Calculated properties

1. the aqueous conversion of [Hf(HPO4)(H2O)6]²⁺ (dodecahedral, singlet, ligand bound by 2 phosphoryl O, protonated at phosphoryl O) to [Hf(H2PO4)(OH)(H2O)5]²⁺ (pentagonal bipyramidal, singlet, ligand bound by 1 phosphoryl O, protonated at phosphoryl O ×2), balanced by liquid water; ligand, in any protonation state: phosphate: r2SCAN-D4/SMD//B3LYP-D4 with no outer waters (remark: not checked against measurements) standard Gibbs energy change at 25 °C 0.5 kJ/mol
2. gaseous BCl2(OSiH3), name: dichloro(siloxy)borane: binary-encounter-Bethe (BEB) theory on Hartree-Fock orbitals with an ωB97M-V threshold (remark: not checked against measurements) peak total electron-impact ionization cross section 12.4 Å², electron energy at the peak of the ionization cross section 74 eV
3. low-density amorphous structure of InGaZnO₄ at 4.75 grams per cubic centimetre, O atom (bonded to 2 In and 1 Zn at 1.89 to 2.12 Å), defect-free, melt-quenched sample 4: r2SCAN with semicore states (remark: such values missed their lab check; a learned potential made the glass) quadrupole coupling C_Q of ¹⁷O 5.41 MHz
4. amorphous mixed oxide of indium, gallium and zinc in the atomic proportions 3:1:1, O atom (bonded to 3 In; 3.94 Å from the defect) at an O vacancy (charge +2; the missing O was bonded to 2 In and 2 Zn; nearest metals In at 2.0 Å, Zn at 2.3 Å, Zn at 2.3 Å, In at 3.0 Å and Zn at 3.4 Å): HSE06 on r2SCAN geometries (remark: such values missed their lab check; a learned potential made the glass; includes a lasting rearrangement of the glass) quadrupole coupling C_Q of ¹⁷O 4.75 MHz
5. N on O's site in amorphous In-Ga-Zn oxide (In:Ga:Zn = 3:1:2), at an O site originally bonded to Zn at 1.94 Å, Ga at 1.95 Å, Zn at 2.06 Å, In at 2.24 Å: HSE06 (remark: a learned potential made the glass; not checked against measurements, and a related check on crystals missed; one site in one model; may include the glass's own relaxation) transition level above valence band (+1/-1) 1.35 eV
6. Si(100)-(2×1), with one H on each dimer atom, reaction Si-H* + HfCp(OMe)3 → Si-Hf(C5H5)(OMe)2* + MeOH (HfCp(OMe)3 = (cyclopentadienyl)trimethoxohafnium), 1.18 nm² cell: optB88-vdW//r2SCAN+rVV10 (remark: not checked against measurements) reaction energy (from the separated reactants to the adsorbed products) 0.10 eV, reaction energy (from the separated reactants to the separated products) 0.45 eV, desorption energy of the gaseous product 0.35 eV
7. pristine molybdenum (110) substrate, Cl atom (bonded to Ti, and to Mo of the surface; one of 2 alike) of intact adsorbed TiCl4, adsorbed at a surface density of 0.89 × 10¹⁴ per cm²: r2SCAN ΔSCF on r2SCAN+rVV10 geometries (remark: its lab check passed, but had no case like this; partly dissociated, with a bond stretched by over 18%; at best metastable, as a reacted form is lower) core-level Cl 2p3/2 binding energy (from the Fermi level, calibrated to one measured line) 198.92 eV
8. isolated Ar⁰–Cs⁰ atom pair, lowest-lying state found, unrestricted orbitals: scalar-relativistic r2SCAN net number of unpaired spins (1.3 Å apart) 1, net number of unpaired spins (1.4 Å apart) 1, net number of unpaired spins (1.5 Å apart) 1, net number of unpaired spins (1.6 Å apart) 1, net number of unpaired spins (1.8 Å apart) 1, net number of unpaired spins (2 Å apart) 1
9. one added water molecule (whole or as two hydroxyls) in amorphous Ga-Zn oxide (Ga:Zn = 5:1), at a site beside a void where it rests at charge 0 as two hydroxyls, with O bonded to Ga at 1.93 Å, Ga at 2.11 Å, Ga at 2.11 Å, and O bonded to Ga at 1.93 Å, Ga at 1.97 Å, Fermi level at the conduction band minimum, against water vapour: DD-PBE0 (remark: a learned potential made the glass; not checked against measurements, and a related check on crystals missed; without dispersion; one site in one model) formation energy (charge 0) -0.51 eV
10. aqueous oxidation of the Si-Sb bond of SiH2(OH)-SbH2 (a cluster model of antimony-doped silicon) by HO2⁻, stepwise oxidation mechanism, 3 additional explicit waters, etchant concentration 1 mol/L: r2SCAN-D4/SMD//B3LYP-D4 (remark: this method missed its lab check) Gibbs energy barrier at 25 °C (largest rise from the reactants or any minimum reached first) 36.7 kJ/mol, log10 of the Eyring rate per bond in s⁻¹ (25 °C, 1 mol/L of etchant) 6.4
11. the gas-phase reaction MoO3 → MoO2 + O: ωB97M(2)//PBE0-D3(BJ) (remark: not checked against measurements) bond dissociation enthalpy at 298 K 586.7 kJ/mol
12. face-centered cubic iridium, vacancy-assisted diffusion of substitutional Re on Ir sites, path: the lowest for long-range travel: RPBE (remark: a rival form or path lies close; the same calculation in PBEsol missed its lab check) lowest principal value of the saddle's elastic dipole less the ground state's orientation average (positive if it expands the crystal) 0.1 eV, middle principal value of the saddle's elastic dipole less the ground state's orientation average (positive if it expands the crystal) 5.3 eV, highest principal value of the saddle's elastic dipole less the ground state's orientation average (positive if it expands the crystal) 19.0 eV
13. gaseous CrBr3, name: chromium tribromide: ωB97M-V//ωB97X-D3(BJ) (remark: not checked against measurements; spin-contaminated) vertical ionization energy 10.13 eV
14. rhombohedral Rh₃Se₈ (R-3), DFT-r2SCAN optimised crystal structure: PBEsol + Boltzmann transport with a constant mean free path (remark: not checked against measurements) transverse orbital magnetoresistance Δρ/ρ (averaged over three axes, with field times mean free path at 100 T nm) 0.67 %, transverse orbital magnetoresistance Δρ/ρ (averaged over three axes, with field times mean free path at 1000 T nm) 31 %, longitudinal orbital magnetoresistance Δρ/ρ (averaged over three axes, with field times mean free path at 100 T nm) 0.47 %, longitudinal orbital magnetoresistance Δρ/ρ (averaged over three axes, with field times mean free path at 1000 T nm) 14 %
15. alpha-aluminium oxide, Sb_Al, charge -3, spin 1/2, about C1 symmetry, nucleus: Al with 6 O at 1.82 to 1.99 Å, 4.65 Å from the atom with the most spin: r2SCAN on HSE06 geometries (remark: this charge is never the stable one; the isotropic part lacks core polarization) isotropic ²⁷Al hyperfine coupling a 34.6 MHz, axial ²⁷Al hyperfine coupling b (A∥ = a + 2b) 1.64 MHz
16. gas-phase dissociative ionization e⁻ + WF5(OtBu) → WF4(OtBu)⁺ (as loosely held pieces) + F + 2 e⁻: ωB97M-V//ωB97X-D3(BJ) (remark: not checked against measurements) thermochemical threshold energy at 0 K 12.04 eV
17. diamond-cubic Ge (Fd-3m), C on Ge's site: HSE06 (remark: this method missed its lab check) only stable charge 0.00 e
18. Al(CH₃)₃* + ScCl₃* → Al(CH₃)₃Cl* + ScCl₂* on Al₃Sc(111) (Al/Sc termination): harmonic transition-state theory on RPBE//rev-vdW-DF2 (remark: only an estimate, as no saddle converged) log10 of the forward rate constant in s⁻¹ (200 °C, per site at unit coverages) 1.6, log10 of the forward rate constant in s⁻¹ (300 °C, per site at unit coverages) 3.3, log10 of the forward rate constant in s⁻¹ (400 °C, per site at unit coverages) 4.6
19. gas-phase dissociation InBr3(NHMe2) → InBr2(NHMe2) + Br: r2SCAN-D4//ωB97X-D3(BJ) (remark: not checked against measurements) bond dissociation energy at 0 K 3.47 eV
20. H-transfer step from adsorbed AlH₃F to the Ru(0001) surface, AlH₃F* → AlH₂F* + H*: rev-vdW-DF2 (remark: this method missed its lab check) activation barrier from the adsorbed reactant 0.09 eV
21. In₂O₃ in the amorphous phase, O atom (bonded to 3 In; 3.50 Å from the defect) at interstitial H (charge +1; as a hydroxyl; nearest metals In at 2.7 Å, In at 2.7 Å, In at 2.7 Å, In at 2.8 Å and In at 2.9 Å): LAK on r2SCAN geometries (remark: such values missed their lab check; a learned potential made the glass) quadrupole coupling C_Q of ¹⁷O 3.08 MHz
22. SiMe2(NMe2)2 adsorbed on amorphous HfO2 with 6.7 OH per nm², molecular adsorbate, areal density 0.84 nm⁻²: rev-vdW-DF2//r2SCAN+rVV10 (remark: not checked against measurements; one small patch, and a learned potential made the glass) adsorption energy (negative if bound) -0.93 eV
23. gas-phase reaction [Y(SiMe3)3]2 → 2 Y(SiMe3)3: a collision-limit estimate on r2SCAN-D4//PBE0-D3(BJ) (remark: not checked against measurements) log10 of an upper bound on the high-pressure rate constant in s⁻¹ (200 °C) -18.3, log10 of an upper bound on the high-pressure rate constant in s⁻¹ (300 °C) -11.3, log10 of an upper bound on the high-pressure rate constant in s⁻¹ (400 °C) -6.4
24. adsorbed HCp on the (100) surface of CoSi terminated by both cobalt and silicon: r2SCAN+rVV10//rev-vdW-DF2 (remark: the same calculation in rev-vdW-DF2 missed its lab check; the slab's lower magnetic state isn't used) adsorption energy (negative if bound) -1.76 eV, formation energy (against CH4(g) and H2(g)) 5.00 eV
25. α-cristobalite SiO₂(101) surface with a coverage of 4.9 F/nm², etch step (*O)SiF3 + CF4(g) → *OCF3 + SiF4(g) (CF4 breaking the last Si-O back bond; once the site has reacted with 2 HF), periodic slab with a lateral area of 1.63 nm²: r2SCAN+rVV10 Si-F distance at the transition state (a bond that the reaction forms) 1.61 Å, O-C distance at the transition state (a bond that the reaction forms) 2.69 Å, F-C distance at the transition state (a bond that the reaction breaks) 2.53 Å, Si-O distance at the transition state (a bond that the reaction breaks) 1.79 Å
26. Y adsorbed on free-standing single-layer 2H-WS₂: HSE06 (remark: such values missed their lab check) transition level above valence band (+2/+1) 0.50 eV, transition level below conduction band (+2/+1) 1.86 eV, transition level relative to the vacuum level (+2/+1) -5.61 eV
27. (0001) surface of β-Si₃N₄ terminated by OH (6.0 nm⁻²) and NH (6.0 nm⁻²), etch step (*N)SiF3 + HF(g) + H2O(g) → *NH + H2O(g) + SiF4(g) (HF breaking the last Si-N back bond, with H2O as the proton's relay; once the site has reacted with 2 HF), periodic slab with a lateral area of 1.50 nm²: r2SCAN+rVV10 (remark: this method missed its lab check on barriers; the surface is metastable, as it has a lower form) activation barrier (from the adsorbed state) 1.23 eV, transition-state energy (relative to the separated reactants) -0.11 eV, reverse barrier (from the adsorbed products) 1.68 eV
28. Al₀.₈₃Sc₀.₁₇N, layered hexagonal, buckling suppressed by constraint, In dopant on 16.7% of cation sites, unstressed, disorder represented by a single Al₃₂Sc₈In₈N₄₈ quasirandom cell: r2SCAN (remark: not checked against measurements) energy relative to the wurtzite phase 227.4 meV per formula unit
29. gas-phase reaction VO(OiPr)3 + NH3 → VO(NH2)(OiPr)2 + iPrOH: transition-state theory on ωB97M(2)//PBE0-D3(BJ) (remark: not checked against measurements; the barrier from the reactants' complex may be much higher) log10 of the rate per molecule in s⁻¹ under 100 Pa of the co-reactant (200 °C) -5.9, log10 of the rate per molecule in s⁻¹ under 100 Pa of the co-reactant (300 °C) -4.4, log10 of the rate per molecule in s⁻¹ under 100 Pa of the co-reactant (400 °C) -3.3
30. isolated Be⁰–Pb⁰ atom pair, lowest-energy electronic solution found, classical scattering integral over the repulsive part of the pair potential, Pb impact on Be at rest, energy as E_lab: scalar-relativistic r2SCAN (remark: not checked against measurements) nuclear stopping cross section (at 2399 eV) 527 eV Å², nuclear stopping cross section (at 7197 eV) 880 eV Å², nuclear stopping cross section (at 23991 eV) 1340 eV Å², nuclear stopping cross section (at 71973 eV) 1750 eV Å²
31. O_i in a-In-Ga-O (In:Ga = 3:1), peroxo species when q = 0, r(O–In) = 2.12, 2.24 Å and, for the partner atom, r(O′–In) = 2.20, 2.28 Å: r2SCAN (remark: a learned potential made the glass; not checked against measurements, and a related check on crystals missed; the RPA puts such levels lower in energy; one site in one model) transition level below conduction band (0/-2) 0.38 eV
32. nonpolar o-phase (Pbcn) Hf₀.₅Zr₀.₅O₂ (111) film with 5 layers of metal ions and vacuum on both sides, Miller indices referred to a 4.9 × 5.7 × 5.2 Å cell, alternating Hf and Zr planes, under +3% biaxial strain, clean surfaces: PBEsol on r2SCAN+rVV10 geometries (remark: not checked against measurements; it may have no barrier to the lower form; only metastable) surface energy (mean of both faces, relative to the equally strained crystal) 1.28 J/m², energy relative to the bulk monoclinic (P21/c) phase without strain 616.6 meV per cation, vacuum level at the polarization's positive face minus that at its negative face -0.08 eV